First-principles data

GeC3 (100) surface [Imm2, No. 44], 4.2-Å-thick slab
functional: DFT (PBE)
density of states within about 0.2 eV of the Fermi level: 0.208 states/eV per atom